DFT results

Compound	Space group	Method	E_form [eV per atom]
tetragonal V8Ru	I4/mmm, No. 139	r2SCAN meta-GGA	-0.17
tetragonal CoPt8	I4/mmm, No. 139	r2SCAN meta-GGA	-0.08